Simulation summary

HfZrIn (P63/mmc); revTPSS (remark: doubtful: it includes the strain energy of another functional's geometry); energy of mixing from Zr2In and Hf2In in the P63/mmc structure: 3.124 meV/atom